## aqueous conversion of [Ge(H3SiO4)2(OH)4]²⁻ (octahedral, singlet, ligand bound by 2 O, protonated at O ×6) to [Ge(H2SiO4)(H3SiO4)(OH)3]²⁻ (trigonal bipyramidal, singlet, ligand bound by 2 O, protonated at O ×5), balanced by liquid water; ligand, in any protonation state: silicate
LC-ωPBE-D3(BJ)/SMD//B3LYP-D4 with no outer waters results
remark: not checked against measurements
ΔG° at 25 °C: -8.8 kJ/mol